PBE predicts that trigonal Al$_{2}$GaNP$_{2}$ [#156] (pressurized to 4.5 GPa) has a calculated band gap E$_{g}$ of 0.0 eV.

PBE0 predicts that orthorhombic S$_{2}$Si has a calculated band gap E$_{g}$ of 4.3 eV.